crystal & space group & case & functional & result \\
\hline
YTiN2 & R-3m & - & MS-PBEl & electronic DOS in a window of about ±0.2 eV centered on the Fermi energy 0.314 states/eV per atom; average Fermi velocity 5.994 10⁵ m/s \\
Pt1 Ta5 & Cmmm & on the lattice of V5Pt & HSE06 hybrid DFT & electronic DOS in a window of about ±0.2 eV centered on the Fermi energy 0.428 states/eV per atom \\
Ge2 Ni1 Pt1 Si2 & R-3m & +2.4% uniaxial strain along [0001] & DFT (PBEsol) & electronic DOS in a window of about ±0.2 eV centered on the Fermi energy 0.350 states/eV per atom; strain energy E$_{s}$ 1.460 meV/atom; uniaxial stress (tension positive) 1.500 GPa \\
Hf3 Mg1 N4 & Pm-3m & - & LAK & electronic DOS in a window of about ±0.2 eV centered on the Fermi energy 0.142 states/eV per atom \\
C1 Zr3 & R-3c & - & AM05 & electronic DOS in a window of about ±0.2 eV centered on the Fermi energy 0.881 states/eV per atom \\
Li2 Ta3 & I4/mmm & on the lattice of Ta3Cu2 & HSE06 hybrid DFT & electronic DOS in a window of about ±0.2 eV centered on the Fermi energy 0.471 states/eV per atom \\
Sn2 Ti1 V5 & P-4m2 & - & r2SCAN meta-GGA & electronic DOS in a window of about ±0.2 eV centered on the Fermi energy 1.425 states/eV per atom \\
Ge1 Mn2 Pt1 & P4/mmm & - & HSE03 & electronic DOS in a window of about ±0.2 eV centered on the Fermi energy 0.330 states/eV per atom; spin polarisation of the electronic states near the Fermi level -5.85 %; largest local magnetic moment (spin contribution) 4.326 μ_B \\
Ge4 Ta1 V1 & C2/m & at 10 GPa & LDA (VWN) & electronic DOS in a window of about ±0.2 eV centered on the Fermi energy 0.334 states/eV per atom \\
Hf1 P1 V1 & P-62m & - & DFT-LDA & electronic DOS in a window of about ±0.2 eV centered on the Fermi energy 1.232 states/eV per atom; largest local magnetic moment (spin contribution) 0.000 μ_B \\
HfTiRu2 & Fm-3m & -1.2% biaxial strain in the (001) plane & rSCAN & electronic DOS in a window of about ±0.2 eV centered on the Fermi energy 0.195 states/eV per atom; average Fermi velocity 5.071 10⁵ m/s \\
La2PtCuZn4 & Amm2 & - & r2SCAN+SOC & electronic DOS in a window of about ±0.2 eV centered on the Fermi energy 0.425 states/eV per atom \\
B2 VRu & Pm-3m & +3% biaxial strain in the (110) plane & HSE06 hybrid DFT & electronic DOS in a window of about ±0.2 eV centered on the Fermi energy 1.085 states/eV per atom; average Fermi velocity 4.258 10⁵ m/s; strain energy E$_{s}$ 17.50 meV/atom; half-trace of the in-plane stress tensor (compression negative) 8.461 GPa \\
Au1 Ba1 In5 & P4/mmm & - & DFT (PBEsol) & electronic DOS in a window of about ±0.2 eV centered on the Fermi energy 0.447 states/eV per atom; G$_{VRH}$ 22.15 GPa; aggregate Young's modulus Y (VRH) 57.71 GPa; elastic constant C$_{11}$ 86.89 GPa; elastic constant C$_{12}$ 27.79 GPa; elastic constant C$_{13}$ 32.01 GPa \\
Ti$_{2}$InC MAX phase & - & - & rMS-RPBEl & electronic DOS in a window of about ±0.2 eV centered on the Fermi energy 0.298 states/eV per atom \\
WC-type zirconium monotelluride & - & +1.5% uniaxial strain along [11-20] & DFT-LDA & electronic DOS in a window of about ±0.2 eV centered on the Fermi energy 0.152 states/eV per atom; average Fermi velocity 2.677 10⁵ m/s; strain energy E$_{s}$ 1.564 meV/atom; uniaxial stress (tension positive) 1.433 GPa \\
ZrVP & I4/mmm & - & HSE06 hybrid DFT & electronic DOS in a window of about ±0.2 eV centered on the Fermi energy 0.380 states/eV per atom \\
Al4 La1 Ti2 & I4/mmm & - & OFR2 & electronic DOS in a window of about ±0.2 eV centered on the Fermi energy 1.082 states/eV per atom \\
Cu2GeS3 & Imm2 & -2.25% uniaxial strain along [010] & TM & electronic DOS in a window of about ±0.2 eV centered on the Fermi energy 0.083 states/eV per atom \\
ordered Hf$_{0.5}$Zr$_{0.5}$Al$_{2}$ & F-43m & - & MS-B86bl & electronic DOS in a window of about ±0.2 eV centered on the Fermi energy 0.342 states/eV per atom \\
Al2 C1 Fe2 La2 & C2/m & +0.8% biaxial strain in the (001) plane & HSE06 hybrid DFT & electronic DOS in a window of about ±0.2 eV centered on the Fermi energy 0.338 states/eV per atom; strain energy E$_{s}$ 1.262 meV/atom; half-trace of the in-plane stress tensor (compression negative) 1.244 GPa \\
N1 Sc3 & R-3c & - & DFT (PBEsol) & electronic DOS in a window of about ±0.2 eV centered on the Fermi energy 1.319 states/eV per atom \\
C1 N2 Ta1 W2 & C2 & at 5 GPa & HSE06 hybrid DFT & electronic DOS in a window of about ±0.2 eV centered on the Fermi energy 0.274 states/eV per atom \\
Ag2 Al3 Sr1 & P6/mmm & on the lattice of SrPd2Al3 & SG4 & electronic DOS in a window of about ±0.2 eV centered on the Fermi energy 0.285 states/eV per atom \\